r2SCAN-D4/SMD//B3LYP-D4 gives the aqueous oxidation of the In-P bond of InCl2(H2O)-PH2 (a cluster model of InP) by Br2 (3 further explicit waters, etchant at 1 mol/L, multistep oxidation) (remark: this method missed its lab check; the vibrations don't confirm a saddle; includes the metal's uptake of water; the metal may hold too few waters) a Gibbs energy of the second transition state relative to the separated reactants (In-P breaks, 25 °C) of -143.9 kJ/mol.
LC-ωPBE-D3(BJ)/SMD//B3LYP-D4 gives the aqueous cleavage of the Si-C bond of Si(CH2SiH3)(OH)2-CH2SiH3 (a cluster model of SiC or SiCO) by acid hydrolysis with H3O⁺ (3 further explicit waters, etchant at 1 mol/L, direct path with no adduct) (remark: this method missed its lab check; no saddle was found, so a constrained structure stands in for it; probably too high, as the hydronium must stay beside the bond) a Gibbs energy of the second transition state relative to the separated reactants (Si-O forms and Si-C breaks, 25 °C) of 157.6 kJ/mol.
PBE0-D3(BJ)/SMD//B3LYP-D4 predicts that the wet-etch step in which aqueous HF2⁻ breaks the Si-H bond in silicon native oxide (modeled as the cluster Si(OSiH3)3-H) (3 further explicit waters, etchant at 1 mol/L, associative path) (remark: this method missed its lab check; in ωB97M-V/SMD it lies below a neighboring minimum, so is no barrier from that side) has a Gibbs energy of the second transition state relative to the separated reactants (Si-O breaks, 25 °C) of 75.5 kJ/mol.
LC-ωPBE-D3(BJ)/SMD//B3LYP-D4 predicts that hydrolytic Si-O cleavage of SiF3-OB(OH)2 (a cluster representing borosilicate glass) by liquid water (3 further explicit waters, in pure water, associative path) (remark: this method missed its lab check; in ωB97M-V/SMD it lies below a neighboring minimum, so is no barrier from that side) has a Gibbs energy of the second transition state relative to the separated reactants (H transfer, 25 °C) of 0.6 kJ/mol and a Gibbs energy of the fourth transition state relative to the separated reactants (Si-O breaks, 25 °C) of 17.8 kJ/mol.
r2SCAN-D4/SMD//B3LYP-D4 gives water-induced Ge–Ge bond scission in the GeH2(GeH3)-GeH3 cluster model of germanium in aqueous solution (3 further explicit waters, in pure water, direct path with no adduct) (remark: this method missed its lab check; in ωB97M-V/SMD it lies below a neighboring minimum, so is no barrier from that side) a Gibbs energy of the second transition state relative to the separated reactants (H transfer, 25 °C) of 141.5 kJ/mol.
r2SCAN-D4/SMD//B3LYP-D4 gives H3PO4 attack on the germanium model cluster GeH2(GeH3)-GeH3 with Ge–Ge bond rupture in aqueous solution (3 further explicit waters, etchant at 1 mol/L, direct path with no adduct) (remark: this method missed its lab check; in ωB97M-V/SMD it lies below a neighboring minimum, so is no barrier from that side) a Gibbs energy of the second transition state relative to the separated reactants (H transfer, 25 °C) of 142.0 kJ/mol.
LC-ωPBE-D3(BJ)/SMD//B3LYP-D4 predicts that the aqueous cleavage of the Si-O bond of Si(OH)3-OH by HF2⁻ with NH4⁺ (3 further explicit waters, etchant at 1 mol/L, its parts already together, associative path) (remark: this method missed its lab check; in ωB97M-V/SMD it lies below a neighboring minimum, so is no barrier from that side) has a Gibbs energy of the second transition state relative to the separated reactants (H transfer, 25 °C) of 36.7 kJ/mol.
PBE0-D3(BJ)/SMD//B3LYP-D4 predicts that the aqueous B(OH)2-OSi(OH)3 + H2O reaction with H2SO4 assistance (B-O cleavage, borosilicate glass cluster model) (3 further explicit waters, etchant at 1 mol/L, its parts already together, associative path) (remark: this method missed its lab check; in ωB97M-V/SMD it lies below a neighboring minimum, so is no barrier from that side) has a Gibbs energy of the second transition state relative to the separated reactants (2 H transfers, 25 °C) of 39.8 kJ/mol.
PBE0-D3(BJ)/SMD//B3LYP-D4 predicts that the cleavage of the Y–O bond by H3PO4 in water for the Y(OH)2(H2O)-OY(OH)2(H2O) cluster model of Y2O3 (3 further explicit waters, etchant at 1 mol/L, a path on which the metal first binds the new group) (remark: this method missed its lab check; in ωB97M-V/SMD it lies below a neighboring minimum, so is no barrier from that side; includes the metal's uptake of water; the metal may hold too few waters; forms with a further bridge, which can be much lower, were left out) has a Gibbs energy of the second transition state relative to the separated reactants (H transfer, 25 °C) of -135.9 kJ/mol.
ωB97M-V/SMD//B3LYP-D4 predicts that the reaction of Si(OSiH3)2Cl–OSiH3 (model compound for SiO2) with HF and the H3O⁺ ion that cleaves the Si–O linkage in water (3 further explicit waters, etchant at 1 mol/L, its parts already together, associative path) (remark: this method missed its lab check; in ωB97M-V/SMD it lies below a neighboring minimum, so is no barrier from that side) has a Gibbs energy of the second transition state relative to the separated reactants (H transfer, 25 °C) of 49.9 kJ/mol and a Gibbs energy of the third transition state relative to the separated reactants (Si-O breaks, 25 °C) of 47.4 kJ/mol.
ωB97M-V/SMD//B3LYP-D4 gives the aqueous reaction Si(NH2)3-NHSiH3 + HF2⁻ (Si–N scission, SiN_x cluster model) (3 further explicit waters, etchant at 1 mol/L, associative path) (remark: this method missed its lab check; in ωB97M-V/SMD it lies below a neighboring minimum, so is no barrier from that side) a Gibbs energy of the second transition state relative to the separated reactants (H transfer, 25 °C) of 28.8 kJ/mol.
PBE0-D3(BJ)/SMD//B3LYP-D4 gives the cleavage of the Ti–O bond by H2SO4 in water for the Ti(OH)3-OTi(OH)3 cluster model of TiO2 (3 further explicit waters, etchant at 1 mol/L, its parts already together, a path on which the metal first binds the new group) (remark: this method missed its lab check; in ωB97M-V/SMD it lies below a neighboring minimum, so is no barrier from that side; includes the metal's uptake of water; the metal may hold too few waters; forms with a further bridge, which can be much lower, were left out) a Gibbs energy of the second transition state relative to the separated reactants (Ti-O breaks, 25 °C) of -8.4 kJ/mol.